Calculations on cubic AgNi3N [Pm-3m] with DFT (r2SCAN) (remark: without LO-TO splitting) yield a maximum zone-center phonon frequency (no LO-TO splitting) of 510 cm⁻¹.

With DFT (PBEsol), we obtain for TaZrWSi6 [Fmm2] an average volume per atom of 14.6 Å3/atom.

With DFT (PBEsol), we obtain for tetragonal Ag2Li4La [I4/mmm] (using the LaPd4Ag2 cell parameters) a mean density of states in a window of roughly ±0.2 eV centred on EF of 0.599 states/eV per atom.

With DFT (LDA), we obtain for hexagonal BiInO2 [P63/mmc] (remark: without LO-TO splitting) a maximum zone-center phonon frequency (no LO-TO splitting) of 525 cm⁻¹.